Simulation summary

* Cu1 Nb13 O33 (space group C2/m, monoclinic), (100) surface plane, terminated by a half layer of O, with Nb, O, a half layer of O, NbO, O, a half layer of O and NbO2 beneath, from the bulk band edges: r2SCAN ionization potential (IP) 4.98 eV